PBEsol+U gives cupric molybdate in No. 63 a magnetic moment of 0.2 μB per atom.
DFT-HSE06 gives LiSrBi in Pnma a calculated minimum vertical band gap of 1.073 eV.